First-principles data

formula; space group; method; result; lab value
Cu₂ErO₄Y; P3̄m1; r2SCAN shifted to the HSE06 gap; "refractive index perpendicular to the c axis at 589 nm 2.20; index of refraction along c at a wavelength of 589 nm 2.01"; -
huntite-type neodymium gallium borate; -; r2SCAN shifted to the HSE06 gap; "refractive index perpendicular to the c axis at 589 nm 1.82; index of refraction along c at a wavelength of 589 nm 1.75"; -
perovskite CdO₃V; Pnma; r2SCAN+U shifted to the HSE06 gap; "refractive index along the a axis at 589 nm 3.10; nb(589 nm) 2.59; index of refraction along c at a wavelength of 589 nm 3.03"; -
F₂O₇Te₂V₂; P1̄; r2SCAN+U+rVV10 shifted to the HSE06 gap; "589 nm refractive index along an indicatrix axis inclined at 37° to b 1.97; refractive index at 589 nm at 46° to the c axis 2.05; refractive index at 589 nm at 54° to the c axis 2.24"; -
Se₉Ti₂; P1̄; r2SCAN+rVV10 shifted to the HSE06 gap; "589 nm refractive index along an indicatrix axis inclined at 49° to b 2.84; 589 nm refractive index along an indicatrix axis inclined at 42° to b 3.12; index of refraction at 589 nm along a principal axis tilted 21° from a 4.52"; -
FeNb₂RuSb₂; Pm; r2SCAN shifted to the HSE06 gap; "index of refraction at 589 nm along a principal axis tilted 46° from a 6.23; refractive index at 589 nm at 36° to the c axis 6.29; nb(589 nm) 6.31"; -
ErGaS₅Sr₂; Cmc2₁; r2SCAN shifted to the HSE06 gap; "refractive index along the a axis at 589 nm 2.39; nb(589 nm) 2.32; index of refraction along c at a wavelength of 589 nm 2.37"; -
AgCeKS₃; Cmcm; r2SCAN+rVV10 shifted to the HSE06 gap; "refractive index along the a axis at 589 nm 3.19; nb(589 nm) 2.52; index of refraction along c at a wavelength of 589 nm 3.44"; -
Li₂O₆PoPt; Pnn2; r2SCAN shifted to the HSE06 gap; "refractive index along the a axis at 589 nm 2.62; nb(589 nm) 3.56; index of refraction along c at a wavelength of 589 nm 3.05"; -
C₁₆H₁₆N₆O₁₂; P1̄; r2SCAN+rVV10 shifted to the HSE06 gap; "index of refraction at 589 nm along a principal axis tilted 12° from a 1.51; refractive index at 589 nm at 37° to the c axis 1.92; 589 nm refractive index along an indicatrix axis inclined at 49° to b 1.93"; -
Cu₃LuS₃; R3̄; r2SCAN shifted to the HSE06 gap; "refractive index perpendicular to the c axis at 589 nm 3.01; index of refraction along c at a wavelength of 589 nm 3.18"; -
Ge₂MnNa₂Se₆; I4/mcm; r2SCAN+rVV10 shifted to the HSE06 gap; "refractive index perpendicular to the c axis at 589 nm 2.55; index of refraction along c at a wavelength of 589 nm 2.89"; -
Ba2Hg(BO3)2; C2/m; r2SCAN shifted to the HSE06 gap; "refractive index along the a axis at 589 nm 1.86; index of refraction at 589 nm for light polarized perpendicular to the ab-plane 1.88; nb(589 nm) 1.94"; -
CoLi₄O₆Ti; C2; r2SCAN+U shifted to the HSE06 gap; "index of refraction at 589 nm for light polarized perpendicular to the ab-plane 2.25; nb(589 nm) 2.45; refractive index along the a axis at 589 nm 2.48"; -
Li2ZnI4; Pnma; r2SCAN+rVV10 shifted to the HSE06 gap; "refractive index along the a axis at 589 nm 2.08; nb(589 nm) 2.08; index of refraction along c at a wavelength of 589 nm 2.12"; -
K₂GeF₆ (potassium hexafluorogermanate); P6₃mc; r2SCAN shifted to the HSE06 gap; "refractive index perpendicular to the c axis at 589 nm 1.42; index of refraction along c at a wavelength of 589 nm 1.41"; "K2GeF6 (P-3m1): refractive index 1.381 (single crystal, at 589 nm, along c); K2GeF6 (hexagonal): refractive index 1.383 (at 589 nm, in the basal plane)"
S₄SrTm₂; Pnma; r2SCAN shifted to the HSE06 gap; "refractive index along the a axis at 589 nm 2.40; nb(589 nm) 2.46; index of refraction along c at a wavelength of 589 nm 2.45"; -
F₅Ni₃O; P1; r2SCAN+U shifted to the HSE06 gap; "index of refraction at 589 nm along a principal axis tilted 35° from a 1.72; refractive index at 589 nm at 34° to the c axis 1.72; 589 nm refractive index along an indicatrix axis inclined at 55° to b 1.77"; -
FrK2At3; P-3m1; r2SCAN+rVV10 shifted to the HSE06 gap; "refractive index perpendicular to the c axis at 589 nm 1.87; index of refraction along c at a wavelength of 589 nm 1.88"; -
Cl₄K₂Se; I4/mmm; r2SCAN+rVV10 shifted to the HSE06 gap; "refractive index perpendicular to the c axis at 589 nm 2.09; index of refraction along c at a wavelength of 589 nm 1.60"; -
C₃₀H₃₈N₄O₆S₂; P1̄; r2SCAN+rVV10 shifted to the HSE06 gap; "589 nm refractive index along an indicatrix axis inclined at 26° to b 1.67; index of refraction at 589 nm along a principal axis tilted 30° from a 1.75; refractive index at 589 nm at 40° to the c axis 1.88"; -
C₁₃H₁₃BrN₂O₅; P2₁; r2SCAN+rVV10 shifted to the HSE06 gap; "index of refraction at 589 nm along a principal axis tilted 44° from a 1.68; nb(589 nm) 1.78; refractive index at 589 nm at 40° to the c axis 1.86"; -
Cs₂Ge₄O₉ (cesium tetragermanate); P6₃/m; r2SCAN shifted to the HSE06 gap; "refractive index perpendicular to the c axis at 589 nm 1.76; index of refraction along c at a wavelength of 589 nm 1.81"; -
CsF₁₃Sb₄; I4̄; r2SCAN shifted to the HSE06 gap; "refractive index perpendicular to the c axis at 589 nm 1.64; index of refraction along c at a wavelength of 589 nm 1.67"; -
BaO₆PV; P2₁/c; r2SCAN shifted to the HSE06 gap; "refractive index at 589 nm at 43° to the c axis 1.87; index of refraction at 589 nm along a principal axis tilted 42° from a 1.96; nb(589 nm) 2.00"; -
AsCa₄I₅; C2/m; r2SCAN+rVV10 shifted to the HSE06 gap; "refractive index at 589 nm for light polarized nearly perpendicular to the ab plane 2.21; index of refraction at 589 nm along a principal axis tilted 5° from a 2.23; nb(589 nm) 2.25"; -
ordered Ba₀.₅Ca₀.₅Se; R3m; r2SCAN+rVV10 shifted to the HSE06 gap; "refractive index perpendicular to the c axis at 589 nm 2.33; index of refraction along c at a wavelength of 589 nm 2.44"; -
EuI₆Pb₂; R3̄m; r2SCAN+rVV10 shifted to the HSE06 gap; "refractive index perpendicular to the c axis at 589 nm 2.26; index of refraction along c at a wavelength of 589 nm 2.19"; -
Ba7Ca2Mn3V2O20; R-3m; r2SCAN+U shifted to the HSE06 gap; "refractive index perpendicular to the c axis at 589 nm 2.06; index of refraction along c at a wavelength of 589 nm 2.16"; -
B4TeO8; C2/c; r2SCAN shifted to the HSE06 gap; "nb(589 nm) 1.86; refractive index at 589 nm at 12° to the c axis 1.95; index of refraction at 589 nm along a principal axis tilted 36° from a 2.00"; -
FrH2I; Pmmn; r2SCAN shifted to the HSE06 gap+SOC; "refractive index along the a axis at 589 nm 1.74; nb(589 nm) 1.79; index of refraction along c at a wavelength of 589 nm 1.76"; -
CuLuPbS₃; Cmcm; r2SCAN shifted to the HSE06 gap+SOC; "refractive index along the a axis at 589 nm 3.48; nb(589 nm) 3.37; index of refraction along c at a wavelength of 589 nm 3.28"; -